First-principles data

When the reaction Si-H* + In(acac)3 → Si-In(acac)2* + Hacac (ligand exchange on a hydrogen-ended surface) on Si(100)-(2×1), with one H on each dimer atom (1.18 nm² cell) is calculated with HSE06-D3(BJ)//r2SCAN+rVV10 (remark: not checked against measurements), the reactant adsorption energy (negative if bound) is -0.94 eV, the reaction energy from separated reactants to separated products is -0.55 eV, the relative energy of the adsorbed product state before desorption (separated reactants = 0) is -0.83 eV and the energy of desorption of the volatile reaction product is 0.27 eV.

When cyclo[CH₂CH₂CH₂CH₂CH₂CH₂]* on Rh(100) is calculated with rev-vdW-DF2 (remark: this method missed its lab check), the binding energy to the surface (negative if bound) is -0.73 eV and the formation energy (reference species: CH₄(g), H₂(g)) is 3.08 eV.

When the band of the bend of OH bonded to Al (2 modes per cell) at the reacting site after the step O-H* + HfCl4 → O-HfCl3* + HCl on OH/H-terminated AlN(101̄0) (one OH on each surface Al, one H on each surface N) (simulation cell of 0.9 nm²) is calculated with r2SCAN+rVV10 (remark: the product may have lower forms), the intensity-weighted harmonic frequency ΣI_iω_i/ΣI_i is 691 1/cm.

When substitutional nitrogen on the silicon site in the vicinity of the polar-face 4H-SiC/SiO₂ interface (C-coordinated site (CN = 4) in 4H-SiC, d = 0.6 Å from interface 2, (0001̄) C face in contact with SiO₂) is calculated with HISS (remark: one site in one model; includes a wider rearrangement of the stack; its depth differs with its charge; the same calculation in HSE06 missed its lab check), the effective U for charge state +2 is 0.69 eV and the effective U for charge state +1 is 2.56 eV.

When the gas-phase reaction Rh2Cl2(PF3)4 → Rh2Cl2(PF3)3 + PF3 is calculated with a collision-limit estimate on ωB97M(2)//PBE0-D3(BJ) with Lindemann falloff (remark: not checked against measurements), the upper bound on the rate constant as log10(k/s⁻¹), 300 °C, 100 Pa N₂ is -1.3.

We ran PBEsol on HSE06 geometries on a Ca-on-Ga substitution in beta-gallium oxide [C2/m, #12] (charge +1, spin 1, on the Ga site with 6 O at a mean 2.00 Å, about C1 symmetry, nucleus: O with 2 Ga at 1.91 to 2.06 Å and 1 Ca at 2.31 Å, with the most spin) and found that its ¹⁷O hyperfine coupling (A_xx + A_yy + A_zz)/3 is -13.2 MHz, its ¹⁷O anisotropic hfi parameter (A∥ − a)/2 is -37.8 MHz, its quadrupolar coupling constant χ of oxygen-17 is -7.00 MHz and its ∫(ρ↑ − ρ↓) dV over the atom's Voronoi cell is 0.517 electrons.

When Pt on C's site in C [Fd-3m] (net spin 3 μB at charge -1 and 2 μB at charge -2) is calculated with DD-r2SCAN (remark: such values missed their lab check), the luminescence band width at 0 K for capture of a hole by the defect with charge -2 is 0.18 eV.

When the F_O defect in a-In-Ga-Zn-O with a cation ratio of In:Ga:Zn = 2:1:3 (at an O position whose bonds measured 1.98 and 2.02 Å to Zn and 2.07 and 2.23 Å to In before the defect was created) is calculated with DFT-r2SCAN (remark: a learned potential made the glass; not checked against measurements; one site in one model), the Fermi level, counted upwards from the conduction band minimum, at which the ion takes two electrons and parts into a neutral O vacancy and a distant ion (charge +1) is 0.54 eV.

When C on As's site next to interstitial H in cubic BAs [F-43m] (charge -1, C3v symmetry, local vibrational mode: the 6th highest of 7 found about its light atoms, in a phonon gap) is calculated with DFT-r2SCAN (remark: its lab check passed, but had no case like this; further local modes may be missing), the harmonic frequency is 414 1/cm and the harmonic wavenumber ν̃ with the defect's carbon-12 atom replaced by carbon-13 is 402 1/cm.

When a free-standing (110) nanofilm (thickness 1.84 nm) of cobalt [Fm3̄m, #225] (15-atomic-layer film with current flowing along [001] at 300 K) is calculated with RPBE on rescaled PBEsol geometries (remark: not checked against measurements; a lower magnetic state may have been missed), the ballistic conductance per unit width at E − E_F = -0.2 eV is 28.5 G₀/nm, the ballistic conductance per unit width at E − E_F = -0.1 eV is 30.1 G₀/nm, the ballistic conductance per unit width at E − E_F = +0.1 eV is 32.9 G₀/nm and the ballistic conductance per unit width at E − E_F = +0.2 eV is 33.0 G₀/nm.

When a C-on-As substitution complexed with an O-on-As substitution in zinc-blende aluminum arsenide (q = 0, point group Cs) is calculated with HSE06 at r2SCAN's lattice (remark: further local modes may be missing), the minimum C-Al bond distance at the defect in the 64-site cell with one k-point is 1.955 Å and the mean O–Al distance over 3 neighbors of the defect O atom in a 64-site cell with one k-point is 1.933 Å.

When the reaction O-H* + Ti(OiPr)4 → O-Ti(OiPr)3* + iPrOH (first ligand exchange) on monoclinic HfO₂(1̄11), hydroxylated with 2.3 nm⁻² terminal OH, 2.3 nm⁻² bridging OH and 2.3 nm⁻² H₂O (surface supercell of 1.31 nm²) is calculated with HSE06-D3(BJ)//r2SCAN+rVV10 (remark: r2SCAN+rVV10 missed its lab check on barriers; a higher saddle may lie on the way; includes a rearrangement after desorption), the E_a,overall incl. desorption (largest energy increase from any state to a later one) is 0.72 eV.

We ran DFT-HSE06 on a Si-on-Hf substitution complexed with a W-on-Hf substitution in ordered Hf₀.₅Zr₀.₅O₂ [Pc, #7] (polar orthorhombic phase, Hf and Zr in alternate (001) planes, charge -1, spin 3/2, about C1 symmetry, nucleus: Zr with 7 O at 2.05 to 2.28 Å, 3.42 Å from the atom with the most spin) (remark: hardly checked against measurements for such a metal; the isotropic part is numerically unsure by about 3 MHz; the isotropic part lacks core polarization) and found that its A(⁹¹Zr) principal value (smallest in magnitude) is -3.81 MHz, its A(⁹¹Zr) principal value (middle in magnitude) is -4.36 MHz and its ⁹¹Zr principal hyperfine coupling constant of largest magnitude is -4.96 MHz.

We ran rev-vdW-DF2 on the Ni(CO)₄ adsorbate on the NiAl(110) slab with mixed Al–Ni termination and a pre-existing adlayer of 5.3 CH₃ units per nm² (A = 0.94 nm²) and found that its q_Bader(ads) is -1.03 e and its Δφ on adsorption is 0.54 eV.

When the etch step (*O)2SiF2 + HCl(g) → (*O)SiClF2 + *OH (HCl breaking the Si-O back bond; once the site has reacted with 1 HF) on α-cristobalite SiO₂(101) with 4.9 NH₂ per 100 Å² (in-plane cell area of 1.63 nm²) is calculated with HSE06-D3(BJ)//r2SCAN+rVV10 (remark: the surface is metastable, as it has a lower form), the theoretical electronic gap of the starting thin slab model, counting surface states is 6.10 eV, the highest occupied level of the slab relative to the vacuum level before reaction is -6.87 eV, the E_LUMO − E_vac of the slab before reaction is -0.76 eV and the theoretical energy gap E_g of the thin slab with its surface states after reaction, before product desorption is 6.20 eV.

When a parallel-plate capacitor of wurtzite-type Al₀.₆₇Sc₀.₃₃N(0001) with both W(110) plates grounded (8 cation planes thick, ordered alloy with zigzag chains of the rarer cation, bcc W strained to fit the film, abrupt single-domain model, with 2/3 N added for each outermost cation at its top interface, polarized away from the top interface) is calculated with RPBE on r2SCAN+rVV10 geometries (remark: the same calculation in HSE06 missed its lab check; an electrode reconstructed), the electron barrier height for polarization directed away from the interface is 1.71 eV, the Φ_n (P pointing toward the interface) is 1.27 eV, the hole barrier height for polarization directed away from the interface is 1.20 eV and the hole injection barrier at the electrode to which the polarization points is 1.64 eV.

When an O atom (bonded to 2 In and 2 Ga at 1.92 to 2.24 Å) in amorphous phase of In-Ga-Zn-O with 3:2:1 cation stoichiometry (pristine structure from quench run 7) is calculated with HSE06 on r2SCAN geometries (remark: such values missed their lab check; a learned potential made the glass), the oxygen-17 quadrupolar coupling C_Q is 3.58 MHz.

When a B-on-Ga substitution complexed with a Be interstitial defect in alpha-gallium nitride (most stable geometry for each charge state) is calculated with DFT-HSE06 (remark: not checked against measurements), the (+2/0) charge transition level above the VBM at -1.5% hydrostatic volume change is 2.934 eV, the (+2/0) charge transition level above the VBM at +1.5% hydrostatic volume change is 2.837 eV, the thermodynamic transition level ε(+2/0) relative to the valence band maximum under -2% biaxial strain in the (001) plane is 2.985 eV, the thermodynamic transition level ε(+2/0) relative to the valence band maximum under +2% biaxial strain in the (001) plane is 2.619 eV, the CTL (+2/0) from the valence band edge at -1% strain, [100] uniaxial loading, most favourable orientation is 2.801 eV and the CTL (+2/0) from the valence band edge at +1% strain, [100] uniaxial loading, most favourable orientation is 2.795 eV.

When the O₃/Cu₂O(111) adsorption system with a bare substrate (0.81 intact molecules per nm²) is calculated with r2SCAN+rVV10 (remark: the gap nearly closes, so it's sensitive to the cell and method; distant slab atoms move, so it may depend on the cell's size; the surface is metastable, as it has a lower form), the total Bader charge summed over the adsorbate atoms, net of nuclear charge is -0.85 e, the ΔE_vac on adsorption is 0.41 eV and the adsorbate magnetic moment, Hirshfeld spin analysis, magnitude is 0.63 Bohr magnetons.

When an O atom (neighbours Zn at 1.98 Å (which has 4 O), Zn at 1.99 Å (4 O), Zn at 2.00 Å (4 O), In at 2.08 Å (5 O); 2.38 Å from the defect) at an O vacancy (charge +2; the missing O was bonded to 2 In and 2 Zn; nearest metals In at 2.4 Å, Zn at 2.5 Å, Zn at 2.7 Å, In at 2.8 Å and Zn at 2.9 Å) in indium zinc oxide (amorphous, 1 In per 2 Zn) is calculated with LAK with a full core hole on r2SCAN geometries (remark: such values missed their lab check; a learned potential made the glass; includes a lasting rearrangement of the glass), the O K-edge XAS onset shift vs. the same atom in the defect-free structure is -0.35 eV and the O K-edge NEXAFS centroid shift referenced to the same atom without the defect is 0.03 eV.

We ran r2SCAN+rVV10 on the band of the rock of CH3 bonded to C (4 modes per cell) at the reacting site after the step ZnEt* → Zn* + Et* (earlier: ZnEt2 dissociates at its bond to Et) on clean Ru(0001) (simulation cell of 1.0 nm²) (remark: not checked against measurements; the product may have lower forms) and found that its surface-normal component of the infrared intensity per cell is 0.5 km/mol.

We ran RPBE on substitutional Mg on the Al sublattice at the Σ5 (310)/[001] STGB in θ-CuAl₂ (one segregated atom for every 0.91 nm² of boundary) (remark: not checked against measurements) and found that its Rice-Wang embrittlement energy per solute atom, signed negative for embrittlers and positive for cohesion enhancers, solute not redistributed after cleavage is 0.12 eV.

When a C atom (in C12H33N4Zr; bonded to 3 H and N; C-N 1.44 Å; one of 3 alike) of reacted Zr(NEtMe)4 (turned into C12H33N4Zr (with H from the slab, on O)) on β-Si3N4(0001) with 6.0 OH and 6.0 NH per nm² (coverage 0.67 per nm²) is calculated with PBEsol ΔSCF on r2SCAN+rVV10 geometries (remark: its lab check passed, but had no case like this; the surface is metastable, as it has a lower form; other products may be lower), the C 1s core ionization energy (relative to the vacuum level of the surface with no adsorbate, calibrated using one experimental peak) is 290.65 eV.

We ran HSE06//r2SCAN+rVV10 on the removal of one surface atom as TiCl4(g) on bare TiO₂-terminated tetragonal SrTiO₃(001) after adsorption of 14.9 HCl per nm² (cell area 1.21 nm²) (remark: not checked against measurements; a rebuilt layer, which a real surface needn't reach; an upper bound) and found that its ΔE_rem (minimum over sites found, any ligands supplied by the surface) is 1.07 eV.

When an In atom (neighbours O at 2.08, 2.10, 2.23, 2.26 and 2.28 Å; nearest metal Zn at 3.03 Å; 6.22 Å from the defect) at an O vacancy holding one H (charge 0; as H on metal; the missing O was bonded to 1 Ga and 2 Zn; nearest metals Ga at 1.9 Å, Zn at 1.9 Å, Zn at 2.2 Å, Zn at 3.4 Å and Ga at 3.8 Å) in InGaZnO₄ with an amorphous structure is calculated with HSE06 on r2SCAN geometries (remark: not checked against measurements; a learned potential made the glass; it may ionize in a larger cell; this method's Ga and In couplings were 30 to 70% too small in two measured radicals; the isotropic part lacks core polarization; this form is never the stable one in HSE06), the ¹¹⁵In isotropic hyperfine coupling constant is 55.8 MHz, the smallest-magnitude eigenvalue of the In-115 hyperfine matrix is 55.5 MHz, the intermediate-magnitude principal value of the ¹¹⁵In hyperfine tensor is 55.5 MHz and the largest-magnitude principal value of the ¹¹⁵In hyperfine tensor is 56.4 MHz.

When SiH(CH₃)₃(ads) → Si(CH₃)₃(ads) + H(ads) on Mo(110) at a Br precoverage of 5.3 nm⁻² (A = 1.12 nm²) is calculated with harmonic transition-state theory on rev-vdW-DF2 (remark: this method missed its lab check on clean surfaces' barriers; the layer rearranges into a higher form than its reference, and a lower one may exist; may be too fast, as any rise to the separated fragments isn't counted), the base-10 logarithm of the forward reaction rate constant in s⁻¹ at 200 °C is 10.3, the base-10 logarithm of the forward reaction rate constant in s⁻¹ at 300 °C is 10.5 and the base-10 logarithm of the forward reaction rate constant in s⁻¹ at 400 °C is 10.7.

When diffusion of the interstitial F in bulk RuAl is calculated with RPBE (remark: the same calculation in r2SCAN missed its lab check), the migration energy (E_m) is 0.10 eV.

We ran transition-state theory on r2SCAN+rVV10 with PBEsol's prefactor on a single Co adatom at a close-packed step of Nb(110) (remark: this method missed its lab check on barriers; functionals disagree on its spin; the slab's magnetism may be an artefact; the prefactor is assumed, and may be tenfold off) and found that its frequency per pathway of exchange descent at the step edge at 25 °C is 420000 s⁻¹, its frequency per pathway of exchange descent at the step edge at 100 °C is 9.3e+06 s⁻¹, its frequency per pathway of exchange descent at the step edge at 250 °C is 3.1e+08 s⁻¹ and its frequency per pathway of exchange descent at the step edge at 400 °C is 2.2e+09 s⁻¹.

When the gas-phase dissociation AsMe2(OSiMe3)⁺ → AsMe(OSiMe3) + CH3⁺ is calculated with ωB97M-V//ωB97X-D3(BJ) (remark: not checked against measurements), the dissociation energy at 0 K is 4.49 eV.

When an individual Ni adatom at the Zr(0001) B-step with triangular microfacets is calculated with transition-state theory on PBEsol (remark: the same calculation in r2SCAN+rVV10 missed its lab check on barriers; the adatom is metastable, as it's lower once it enters or rearranges the surface; the prefactor is assumed, and may be tenfold off), the frequency per pathway of exchange descent at the step edge at 25 °C is 3e+08 s⁻¹, the frequency per pathway of exchange descent at the step edge at 100 °C is 2e+09 s⁻¹, the frequency per pathway of exchange descent at the step edge at 250 °C is 1.7e+10 s⁻¹ and the frequency per pathway of exchange descent at the step edge at 400 °C is 5.5e+10 s⁻¹.

When a Zn atom (bonded to 5 O; 3.73 Å from the defect) at an O vacancy holding one H (charge -1; as H on metal; the missing O was bonded to 2 In and 2 Zn; nearest metals Zn at 1.7 Å, Zn at 2.0 Å, In at 2.1 Å, In at 2.1 Å and In at 3.1 Å) in amorphous phase of In-Ga-Zn-O with 1:1:2 cation stoichiometry is calculated with HSE06 on r2SCAN geometries (remark: such values missed their lab check; a learned potential made the glass; it may ionize in a larger cell; metals trap two of the electrons, and in HSE06 such forms are almost never as stable as charge +1), the C_Q(⁶⁷Zn) is 17.0 MHz.

When dissolved Sc in TiC [Fm-3m] (rich limits set by the pure elements or spontaneous vacancies, ignoring other compounds) is calculated with optB86b-vdW on r2SCAN geometries (remark: the same calculation in r2SCAN missed its lab check; this route is in doubt), the Q (V_Ti mechanism, equilibrium, Ti-rich, from the most stable site) is 10.80 eV and the equilibrium activation energy for diffusion by the Ti vacancy mechanism, relative to its most stable site (C-rich limit) is 9.94 eV.